Simulation summary

- Cd3ZnS2Te2 (Pmm2): DFT (PBEsol) hole mass (harmonic mean over directions) 0.169 m_e, shear modulus (Hill average) 17.29 GPa, Young's modulus (Hill average) 46.74 GPa, Poisson's ratio (Hill average) 0.352, longitudinal speed of sound in a polycrystal 3.731 km/s
- SrMg2P2 (I4/mmm): DFT (PBEsol) hole mass (harmonic mean over directions) 0.453 m_e, shear modulus (Hill average) 14.58 GPa, Young's modulus (Hill average) 39.80 GPa, elastic constant C11 120.0 GPa, elastic constant C12 14.14 GPa
- Mg2BN2Cl (C2/c): DFT (r2SCAN) hole mass (harmonic mean over directions) 1.757 m_e
- Al4GaAs5 (Imm2): optB88-vdW hole mass (harmonic mean over directions) 0.213 m_e
- CdIn2PbCl6 (R3): DFT (r2SCAN) hole mass (harmonic mean over directions) 6.339 m_e
- BeAg2TiSe4 (I-42m): WC hole mass (harmonic mean over directions) 1.597 m_e
- KGeP (R3m): DFT (r2SCAN) hole mass (harmonic mean over directions) 0.410 m_e
- CdZn3S2Se2 (R3m): DFT (PBEsol) hole mass (harmonic mean over directions) 0.323 m_e, shear modulus (Hill average) 25.56 GPa, Young's modulus (Hill average) 67.83 GPa, elastic constant C11 99.60 GPa, elastic constant C12 48.33 GPa
- CaAgSbO4 (I-4): vdW-DF-cx (remark: doubtful: it relaxed to a cell whose proportions differ from the given one's by over 8%) hole mass (harmonic mean over directions) 4.375 m_e
- K2AcYSe4 (P2/m): DFT (PBEsol) hole mass (harmonic mean over directions) 0.503 m_e, shear modulus (Hill average) 21.39 GPa, Young's modulus (Hill average) 53.36 GPa, Poisson's ratio (Hill average) 0.247, longitudinal speed of sound in a polycrystal 3.651 km/s
- Pb2TiSnO6 (P4mm): PBEsol+U hole mass (harmonic mean over directions) 0.689 m_e
- GaPSSe3 (P1): DFT (r2SCAN) hole mass (harmonic mean over directions) 0.725 m_e, shear modulus (Hill average) 16.22 GPa, Young's modulus (Hill average) 39.36 GPa, Poisson's ratio (Hill average) 0.213, longitudinal speed of sound in a polycrystal 3.347 km/s
- AgSbF6 (R-3): BLYP (remark: doubtful) hole mass (harmonic mean over directions) 7.001 m_e
- LiAg4Br5 (I4/m): hybrid DFT (HSE06) (remark: doubtful) hole mass (harmonic mean over directions) 0.745 m_e
- LuScCu2O4 (P-3m1): EV93 (remark: doubtful) hole mass (harmonic mean over directions) 5.681 m_e
- Pb4SnSTe4 (R3m): DFT (LDA) (remark: doubtful: the gap is so narrow that the bands may be inverted) hole mass (harmonic mean over directions) 0.087 m_e